Calculated properties

Within r²SCAN, the (010) facet of ordered NiGe0.5Si0.5 [Pmc21] (16.9 Å thick film) (remark: doubtful: it includes the strain energy of another functional's geometry) is found to have a surface energy of 2.17 J m⁻².
Within PBEsol, an atomically thin sheet of ordered InTe0.5S0.5 (remark: doubtful) is found to have an E_vac − E_VBM of 5.52 eV.
The (010) facet of ordered Hf0.5Ti0.5O2 [Pc] (10.5 Å thick film) was studied in LAK, where its E_vac − E_VBM equals 8.36 eV.
Within MACE-MPA-0 (machine-learned potential), the (001) facet of γ-TaNO (6.4 Å thick film) is found to have a surface energy of 1.01 J m⁻².
Within PBE, the (110) facet of IrSn4 intermetallic [Ccce] (11.3 Å thick film) is found to have a density of electronic states g(E) within roughly 0.2 eV on either side of the Fermi level of 0.399 states/eV per atom.
Within PBEsol, the (11-20) facet of GaAlNAs [P3m1] (8.8 Å thick film) is found to have a surface energy of 0.03 J m⁻².
The (11-20) facet of ordered CdS0.6Se0.4 [R3m] (8.5 Å thick film) was studied in MACE-MPA-0 (machine-learned potential), where its surface energy equals 0.27 J m⁻².
Experimentally, MgO (Fm-3m) has an electron affinity of 1 eV. Within PBEsol, the (10-10) facet of wurtzite magnesium oxide [P63mc] (8.6 Å thick film) is found to have a CBM depth below vacuum of 2.63 eV.
Within r²SCAN, a substitutional Ti impurity at the Zr site in zirconium trichloride [P63/mcm] (25% Ti substitution) (remark: doubtful) is found to have a density of electronic states g(E) within roughly 0.4 eV on either side of the Fermi level of 0.244 states/eV per atom, a spin polarisation in the vicinity of the Fermi level of 62.11 %, a net spin magnetization integrated over the cell of 0.668 Bohr magnetons and a largest single-site spin moment (m_max) of 0.677 Bohr magnetons.
The (110) facet of zincblende mercury selenide [F-43m] (6.5 Å thick film) was studied in r²SCAN, where its CBM depth below vacuum equals 4.59 eV.
An atomically thin sheet of YBiSSe2 [R3m] (3-layer) was studied in optB86b-vdW (remark: doubtful: so small a gap may close between the k-points), where its calculated band gap equals 0.02 eV.
Experimentally, ZnO (phase not stated) has an electron affinity of 4.1 eV (from conduction band level). The (001) facet of rocksalt zinc oxide (8.5 Å thick film) was studied in PBEsol, where its CBM depth below vacuum equals 4.38 eV.
V substituting for Zr in HfZrN2 [P-6m2] (1 in 9) was studied in SevenNet-0 (machine-learned potential), where its ΔE_sub equals 1.94 eV.
ordered Al0.5Ga0.5N [P3m1] was studied in PET-MAD-S 1.6 (machine-learned potential), where its ΔH_f equals -1.16 eV atom⁻¹.
NiCu intermetallic [C2/m] was studied in PBE, where its density of electronic states g(E) within roughly 0.2 eV on either side of the Fermi level equals 1.079 states/eV per atom, its average band velocity magnitude at E_F equals 2.367 10⁵ m/s, its spin polarisation in the vicinity of the Fermi level equals -39.88 % and its largest single-site spin moment (m_max) equals 0.195 Bohr magnetons.
Ca3MgF8 [Immm] was studied in PBE, where its average bond length from Ca to its 6 closest atoms equals 2.274 Å.
Within PBE, hafnium tungsten nitride (HfWN2) [P-6] is found to have an atomic volume of 11.7 Å3/atom.
Within PBE, the neutral Se vacancy (5-fold site) in nickel manganese selenide (Ni6MnSe8) [Fm-3m] (simulation box of 30 atoms) (remark: doubtful) is found to have a net spin magnetization integrated over the cell of 4.617 Bohr magnetons.
AgCuAl2 intermetallic [P4mm] was studied in WC, where its density of electronic states g(E) within roughly 0.2 eV on either side of the Fermi level equals 0.370 states/eV per atom.
Within PBEsol, a substitutional Al impurity at the Ga site in gallium phosphide [I-4m2] (biaxial ε_∥ = +2.4% on (001), doping level 1/16) is found to have a unit cell dimension a of 3.936 Å, a c-axis lattice parameter of 5.321 Å, a mean distance between the dopant and its 4 nearest neighbours of 2.381 Å and a relative change in mean atomic volume of 0.067 %.
A neutral O vacancy (next to 2 Al and 1 Sc) in Sc2GaAlO6 [Cm] (30-atom cell, from the pure elements) was studied in LDA (remark: doubtful: it includes the strain energy of another functional's geometry), where its energy of formation equals 6.18 eV.
Within PBE+D3(BJ), ordered NbW0.5Mo0.5S4 [Cm] is found to have a ΔH_f of -1.07 eV atom⁻¹.
The (10-10) facet of NiFe intermetallic [R-3m] (4.3 Å thick film) was studied in LDA, where its net magnetization equals 1.74 μB per atom.
Within LDA, ordered WS1.5Te0.5 [Pmn21] is found to have a calculated direct gap E_g,dir of 1.126 eV.